Calculated properties

| Formula | Symmetry | Functional | Remark | Magnetization M [μ_B/atom] |
|---|---|---|---|---|
| AcKS$_{2}$ | R-3m, #166 | HSE06 | - | 0.00 |
| Heusler InMgNi$_{2}$ | Fm-3m, #225 | r2SCAN | - | 0.00 |
| Lu2SeF4 | P4/mbm | r2SCAN | - | 0.00 |
| Gd$_{2}$Rh$_{3}$Si$_{5}$ | Ibam, #72 | r2SCAN | - | 0.00 |
| BrLuO | R-3m, #166 | r2SCAN | - | 0.00 |
| Co2ClF5 | C2 | r²SCAN+U | - | 0.00 |
| CsF$_{5}$Fe | Immm, #71 | r²SCAN+U | - | 0.00 |
| LaNaS$_{2}$ | R-3m, #166 | HSEsol | - | 0.00 |
| Be$_{4}$Co$_{3}$Ni$_{2}$P | P4/nmm, #129 | r2SCAN | the magnetic order is undecided | 0.03 |
| Mn$_{2}$O$_{5}$V | C2/c, #15 | r²SCAN+U | - | 1.12 |
| LaLu2O3F3 | Cm | HSE06 | - | 0.00 |
| CsCl-type AuCs | - | PBE | - | 0.00 |
| AgCu$_{3}$S$_{5}$ | P-6m2, #187 | r²SCAN+rVV10 | - | 0.00 |
| Li6NiCl8 | Fm-3m | r²SCAN+U | - | 0.00 |
| spinel MnO$_{2}$ | - | PBE | - | 0.00 |
| O$_{6}$Os$_{2}$Pd | P4$_{2}$/mnm, #136 | PBEsol | - | 0.00 |
| C$_{2}$CuMnO$_{6}$ | P-1, #2 | r²SCAN+U | - | 0.40 |
| Fe$_{2}$O$_{10}$Sr$_{7}$ | I4/mmm, #139 | r²SCAN+U | - | 0.00 |
| Cl$_{6}$CsMo | R-3m, #166 | PBEsol | - | 0.12 |
| ordered TlBr$_{0.5}$Cl$_{0.5}$ | Fd-3m, #227 | r²SCAN+rVV10 | - | 0.00 |
| Ag$_{3}$KS$_{3}$Tl$_{2}$ | P4/nmm, #129 | r²SCAN+rVV10 | - | 0.00 |
| Ba$_{3}$O$_{5}$TeYb$_{2}$ | P4/mmm, #123 | r2SCAN | - | 0.00 |
| MoSn$_{4}$Ti | I4/mcm, #140 | r2SCAN | - | 0.00 |
| BaClLuO$_{2}$ | Cmcm, #63 | r2SCAN | - | 0.00 |